DFT results

## Sr6Ir2In (space group Immm)
r2SCAN results
magnetisation: 0.078 T
spin polarisation at Fermi level: -19 %

## LaAgAl2Si (space group Imm2)
r2SCAN results
wavelength (dip in reflectance): 610 nm
reflectance (dip in reflectance): 48 %